FeAl$_{2}$ (Fd-3m, cubic) | r2SCAN | wavelength (dip in reflectance): 470 nm | reflectance (dip in reflectance): 44 %
Ta$_{2}$NbS$_{6}$ (C2/m, monoclinic) | r2SCAN+rVV10 | interband ε2 (0.5 eV): 5.9 | interband ε2 (0.75 eV): 2.0 | interband ε2 (1 eV): 3.7 | interband ε2 (1.25 eV): 15 | interband ε2 (1.5 eV): 25 | interband ε2 (2 eV): 11
Hf$_{2}$RuGa$_{2}$ (P4/mbm, tetragonal) | r2SCAN | field gradient Vzz (Hf): -11.1 ×10²¹ V/m² | field gradient's asymmetry (Hf): 0.62 | quadrupole coupling size (Hf): 904 MHz | highest NQR line (Hf): 186 MHz | field gradient Vzz (Ru): 11.2 ×10²¹ V/m² | field gradient's asymmetry (Ru): 0.00
RbBrCl$_{2}$ (R-3m, rhombohedral) | r2SCAN+rVV10 | hole mass (in the ab plane): 3.1 m_e | hole mass (along c): 1.3 m_e